Simulation summary

Crystal  Symmetry  System  Method  Remark  Result  experiment
lanthanum lutetium oxide (LaLuO$_3$)  No. 156  (11-20) surface plane, 3.8 Å film  HSE06@PBE  -  computed lowest direct band-gap energy E$_{dir}$ 4.609 eV  bulk LaLuO3 (perovskite, Pnma): optical gap 5.6 eV
FeB-type hafnium monosilicide  -  (1 0 0) surface plane, 3.4 Å film  GGA-PBEsol  -  mean NN distance 2.531 Å; distance between the top and bottom atomic planes of the slab 1.929 Å; minimum distance between any two atoms 2.465 Å  -
Ge$_3$Si$_2$Sn  No. 156  neutral Si-site vacancy (site 2 of 2), 24-atom cell  r2SCAN meta-GGA  -  mean outward NN displacement Δr around the defect -0.106 Å; greatest distance moved by any host atom 0.344 Å  -
GeSiO4  Cmmm  -  HSE06@PBE  -  computed bandgap 4.90 eV  -
C$_2$NbSi  No. 160  -  revPBE  -  near-Fermi-level density of states (DOS, window half-width ≈ 0.4 eV) 0.409 states/eV per atom  -
indium aluminum gallium antimonide In$_2$AlGaSb$_4$  No. 6  -  PET-OMAD-S (machine-learned potential)  -  formation energy from the elements -0.08 eV atom⁻¹  -
beta-cupric pyrophosphate  -  (1 1 0) surface plane, 10.4 Å film  r2SCAN meta-GGA  -  ionization potential 6.94 eV  -
titanium tantalum niobium carbide TiTaNbC$_3$  No. 156  Hf incorporated on the Ti sublattice, 1 in 4  RPBE  -  near-Fermi-level density of states (DOS, window half-width ≈ 0.4 eV) 0.327 states/eV per atom  -
iron monoantimonide (FeSb)  No. 194  (10-10) surface plane, 10.3 Å film  GGA-PBEsol  -  mean NN distance 2.512 Å; distance between the top and bottom atomic planes of the slab 8.981 Å; minimum distance between any two atoms 2.437 Å  -
rocksalt sodium fluoride  -  -  PET-MAD-S 1.6+D3(BJ) (machine-learned potential)  -  formation energy from the elements -3.02 eV atom⁻¹  formation enthalpy -574 kJ/mol (298 K)
GeNiPdSi  No. 31  As incorporated on the Si sublattice, 1 in 8  GGA-PBE  -  near-Fermi-level density of states (DOS, window half-width ≈ 0.4 eV) 0.338 states/eV per atom  -
In4Se3S  P3m1  Cd substituting for In (site 2 of 4), 1 in 16  PBE+D3(BJ)  doubtful  total magnetization of the cell 0.203 μ_B; max. atomic spin moment m$_s$ 0.016 μ_B  -
dilithium cuprate (Li$_2$CuO$_2$)  No. 71  (0 1 0) surface plane, 7.4 Å film  r2SCAN meta-GGA  -  max. atomic spin moment m$_s$ 0.609 μ_B  -
As$_2$CrFeOs$_2$Sb$_6$  No. 8  -  GGA-PBE  doubtful  average volume per atom 21.1 Å³/atom  -
Na-Sn-Bi compound Na$_2$SnBi$_5$  No. 139  -  r2SCAN meta-GGA  -  near-Fermi-level density of states (DOS, window half-width ≈ 0.4 eV) 0.509 states/eV per atom  -
TlAlPAs  P3m1  Pb substituting for Tl, 1 in 9  GGA-PBEsol  -  a-axis length 4.103 Å; lattice constant c 6.855 Å; ⟨d⟩ from the doped site to its 4 NNs 2.679 Å; change in average atomic volume 0.471 %  -
zinc-blende GaAs  F-43m  (110) surface, 22.0 Å film  AM05  -  ionization potential 4.77 eV  ionisation energy 5.5 eV (zinc blende, single crystal, (110) face, cleaved in UHV)
Au-Mg compound Au$_2$Mg  No. 139  Zn incorporated on the Mg sublattice, 20% Zn  r2SCAN meta-GGA  doubtful  lattice constant c 8.865 Å  -
spinel cadmium dichromium tetraoxide  -  In incorporated on the Cd sublattice, 1 in 4  vdW-DF  doubtful: it includes the strain energy of another functional's geometry  ΔE$_{sub}$ 0.92 eV  -
Al$_2$As$_2$Ga$_3$Sb$_3$  No. 160  (11-20) surface plane, 8.5 Å film  DFT-LDA  -  ionization potential 4.94 eV  -
Mo$_2$SeTe$_3$  No. 11  neutral Te-site vacancy (site 3 of 3), 24-atom cell  r2SCAN+D3(BJ)  -  mean outward NN displacement Δr around the defect 0.095 Å; greatest distance moved by any host atom 0.136 Å  -
yttrium magnesium bismuth antimonide YMgBiSb  No. 129  neutral Mg-site vacancy, 32-atom cell, from the pure elements  GGA-PBE  -  defect formation energy -0.21 eV  -
hafnium tantalum telluride HfTaTe$_4$  No. 10  two-dimensional structure, 2 layers  DFT-LDA  -  vacuum work function 4.77 eV  -
ScNbCo2Sb2  R3m  -  PET-OMat-S (machine-learned potential)  -  lowest optical-branch frequency at the BZ center (negative for an imaginary mode) 122.4 1/cm  -